Simulation summary

* InNb8Sb (space group P4/mmm, tetragonal), spin-orbit: if heavy: Eliashberg theory (on r²SCAN's linear response, with PBEsol's spin-orbit correction) clean-limit coherence length (r2SCAN, with any SOC correction) 40 nm, r2SCAN pairing gap variation over the Fermi surface, with spin-orbit correction if any 57 %, λ × mean-squared phonon energy from r2SCAN (SOC correction included, if any) 239 meV²
* SnPt2O6(101) surface (space group Pm, monoclinic): r²SCAN E_surf 0.58 J m-2
* PtMnMg (space group P4/nmm, tetragonal): r²SCAN average volume per atom 16.1 Å³ per atom
* AlRb2OHF5 (space group P2, monoclinic): HSE06 computed direct gap E_g^dir 7.22 eV
* Zn7CoTe8 (space group P-4m2): r²SCAN+rVV10 MFP below which phonons contribute 50% of κ_lat at room temperature (r²SCAN, BTE) 551.1 nm, four-phonon (4ph) share of scattering among the phonons responsible for heat transport at room temperature from the Peierls–Boltzmann equation in r2SCAN 20.9 %, fraction of lattice thermal conductivity κ_L retained in 50 nm grains at room temperature in r2SCAN with van der Waals interactions 23 %
* IrPS (space group Pmn21, orthorhombic): r²SCAN magnetic moment 0.00 μ_B/atom
* BaLaMgTaO6 (space group P21): r²SCAN crystal density 7.30 g cm⁻³, E_hull (compound itself excluded from the hull) 1 meV atom⁻¹, cohesive energy E_c 6.66 eV per atom
* ZnGa2SnAs4 (space group I-4): r²SCAN+rVV10, Reuss's bound at 300 K bulk modulus (Reuss bound) at room temperature calculated with r²SCAN 68.0 GPa
* Ga12CdCs4Sb6P4 (space group I-43m, cubic), temperature: 900, bands: hse06, carriers: electrons, doping: 19: AMSET without the carriers' screening of phonons (r²SCAN's bands fitted to HSE06's, with spin-orbit coupling) AMSET-predicted Seebeck coefficient α at 900 K for 10¹⁹ cm⁻³ electron doping -408 uV/K, peak n-type thermoelectric power factor S²σ at 900 K from AMSET 63.9 μW/(cm K²), peak n-type thermoelectric power factor S²σ at 900 K along the most favorable axis, from AMSET 63.9 μW/(cm K²), n-type power factor anisotropy at 900 K (AMSET, best-axis peak over worst-axis value at the same doping) 1.0, maximum n-type thermoelectric figure of merit at 900 K for an assumed κ_L 2.43
* Mg7Si2B10 (space group Pmn21, orthorhombic): r²SCAN intermediate-to-maximum principal plasma frequency ratio 0.68, solar absorption efficiency of a flat surface 38 %, visible light transmission (VLT) at 10 nm film thickness 36 %, −Re(ε)/Im(ε) at a wavelength of 633 nm 0.43, optical reflectance for 633 nm light 56 %, absolute reflectance anisotropy between polarizations at 633 nm 17 points
* Al2GeTe (space group I-42d, tetragonal), carriers: holes: PBEsol, with HSE06's band energies μ_h (best axis, full matrix elements) 430 cm2/V·s, basal-plane hole mobility (tetragonal, trigonal or hexagonal crystal) 430 cm2/V·s, mobility of holes in the c direction for tetragonal, trigonal or hexagonal symmetry 290 cm2/V·s, density-of-states-mass-weighted hole mobility 89 cm2/V·s, hole momentum relaxation time 99 fs, magnitude of the Seebeck coefficient at a hole concentration of 10¹⁸ cm⁻³ in that model 330 uV/K
* Tl5TiF9 (space group Pmc21): r²SCAN magnetic moment 0.00 μ_B/atom
* HfSnS3 (space group R-3), (0001) surface: r²SCAN VBM depth below vacuum 4.85 eV
* Ti9AlMg2N12 (space group P-3m1, trigonal): r²SCAN ΔE_f -1.77 eV per atom
* FeSbO2F2 (space group C2/c, monoclinic): r²SCAN+U computed direct gap E_g^dir 1.62 eV, computed E_g^SOC 1.58 eV
* HgCuZr2Hf2 (space group P4/mmm, tetragonal), spin-orbit: if heavy: Eliashberg theory (on r²SCAN's linear response, with PBEsol's spin-orbit correction) clean-limit coherence length (r2SCAN, with any SOC correction) 645 nm, λ × mean-squared phonon energy 85 meV²